Computed values

Within DFT-LDA, HfTi3Si8 (No. 21) (-1% isotropic strain within the (001) plane) is found to have a density of states within about 0.4 eV of the Fermi energy of 0.329 states/eV per atom. Within DFT (PBE), IrPd2Ni5Si8 (No. 6) (ε_[100] = +1.5%, uniaxial) is found to have a density of states within about 0.4 eV of the Fermi energy of 0.312 states/eV per atom, a ΔE vs. the undeformed cell of 1.252 meV/atom and a uniaxial stress (tension positive) of 1.859 GPa.